DFT results

Formula & Symmetry & Case & Functional & Distance between the In-P neighbours that the load stretches most (at 17.5% shear strain) [Å] & Distance between the In-P neighbours that the load stretches most (at 21% shear strain) [Å] & Distance between the In-P neighbours that the load stretches most (at 24.5% shear strain) [Å] & Distance between the In-P neighbours that the load stretches most (at 28% shear strain) [Å] \\
\hline
InP & F-43m, #216 & under (111)[-1-12] shear, all other stress components relaxed & r2SCAN meta-GGA & 2.591 & 2.609 & 2.633 & 2.662 \\